First-principles data

Within r2SCAN+D3(BJ), a sheet of 1T-HfS2 in P-3m1 (2 layers) is found to have a cleavage energy Ecl of 0.34 J/m².
Hf2TiCN2 in P-3m1 was studied in TPSS, where its electronic DOS in a window of about ±0.4 eV centered on the Fermi energy equals 0.334 states/eV per atom.
A (101)-oriented surface of Bi2O2Te in I4/mmm (3.8 Å thick) was studied in DFT-PBEsol, where its mean NN distance equals 2.307 Å, its film thickness (nucleus to nucleus) equals 1.937 Å and its minimum atomic pair distance r_min equals 2.109 Å.
The (010) surface of LiCoF4 in P21/c (9.6 Å film) was studied in DFT-PBE (remark: not the ground state), where its EA equals 7.67 eV.
Within PBE+D3(BJ), substitutional Nb on the Ta site in TaWS3Se in P3m1 (doped with 11.1% niobium) (remark: doubtful: the cells may differ in a second way, such as a distortion that only some of them made, so their differences needn't come from the stated change) is found to have an average distance from the impurity site to the 6 nearest atoms of 2.526 Å and a change in average atomic volume of 0.031 %.
An isolated sheet of orthorhombic CrI2 (4 monolayers) was studied in hybrid DFT (HSE06), where its magnetic moment per atom equals 1.33 Bohr magnetons per atom.
Within DFT-PBEsol, a (11-20)-oriented surface of Li4PCl in R-3m (10.5 Å thick) is found to have a mean NN distance of 2.400 Å, a film thickness (nucleus to nucleus) of 8.525 Å and a minimum atomic pair distance r_min of 2.345 Å.
Within DFT-PBE, a (010)-oriented surface of TaNbCN in Cm (7.5 Å thick) is found to have a specific surface energy of 2.74 J/m².
Within r2SCAN+D4, a (11-20)-oriented surface of CuPt-ordered InGaSb2 (8.9 Å thick) is found to have a computed lowest direct bandgap of 1.187 eV. In the lab, bulk Ga0.5In0.5Sb (alloy, F-43m) shows a band gap of 0.34 eV.
Within hybrid DFT (HSE06), substitutional N on the S site (next to 6 Ge) in a sheet of Sc2Ge2S5 (doped with 20% nitrogen) is found to have a computed largest gap near EF of 0.766 eV and a computed highest occupied to lowest unoccupied eigenvalue gap of 0.000 eV.
BaSrSi4 in C2221 was studied in DFT-PBE, where its Voigt–Reuss–Hill shear modulus equals 32.98 GPa, its polycrystalline Young's modulus (Hill) equals 82.53 GPa, its mixing enthalpy with respect to P4332 BaSi2 and P4332 SrSi2 equals 1.08 meV atom⁻¹, its ν (Hill average) equals 0.251, its polycrystalline longitudinal sound velocity equals 5.109 km s⁻¹ and its shear sound speed (polycrystalline) equals 2.945 km s⁻¹.
Sc8InGaAl2N12 in P-1 was studied in DFT (r2SCAN), where its E_f equals -1.64 eV/atom.
Within DFT-PBE, the (001) surface of NiAl in Pmmn (10.2 Å film) is found to have a specific surface energy of 1.22 J/m².
Within DFT-PBE, a (110)-oriented surface of orthorhombic tridymite (SiO2) in C2221 (4.4 Å thick) is found to have a computed bandgap of 5.37 eV. Experimentally, bulk SiO2 (amorphous, fused silica) has a band gap of 9.0 eV (298 K).
Substitutional P on the C site in ScAlCO in R-3m (1 out of 8) was studied in DFT-PBEsol (remark: doubtful), where its energy of substitution equals 0.05 eV.
Within optB88-vdW, a (100)-oriented surface of TaWN2 in Imm2 (5.8 Å thick) is found to have a computed bandgap of 0.00 eV.